{"formula": "C diffusion along the Σ19 (116)[1-10] symmetric tilt grain boundary in bcc Mo", "xc": "PBEsol", "remark": "the same calculation in r2SCAN missed its lab check", "E_segr vs the solute in its ground-state site in bulk Mo (<0 = bound) [eV]": -2.54}